formula & space group & method & enthalpy of formation [eV atom⁻¹] \\
\hline
Cu2ZnAl & Pmm2 & r²SCAN & -0.11 \\
cubic Mg$_{26}$GeSe$_{27}$ & No. 225 & r2SCANh & -1.45 \\
monoclinic Sc$_3$MoN$_4$ & No. 13 & r²SCAN & -1.78 \\
Lu2PdO4 & Cmce & r²SCAN & -2.87 \\